{"formula": "Ag1 Fr1 S1", "sg": "Cmcm, no. 63", "xc": "r2SCAN+SOC", "spin splitting of the valence band [meV]": 0.00, "coefficient α of the SOC-induced valence-band spin splitting [eV Å]": 0.00, "conduction band spin-splitting energy [meV]": 0.00, "coefficient α of the linear-in-k spin splitting in the conduction band [eV Å]": 0.00}